DFT results

Task: estimate the GGA-PBE result for a two-dimensional (2D) nanosheet of TaWS4 (isotropic in-plane strain of +3.6%).
Answer: mean nearest-neighbour (NN) spacing 2.461 Å, thickness t measured between outermost atomic centres 3.058 Å, minimum first-shell distance around Ta 2.486 Å and longest Ta bond length in the first coordination shell 2.515 Å